Within PET-OMat-S (machine-learned potential), a (11-20)-oriented Hf2 In1 N1 surface (R3m, rhombohedral) (6.4 Å thick layer) is found to have a surface energy per unit area of 1.63 J m-2.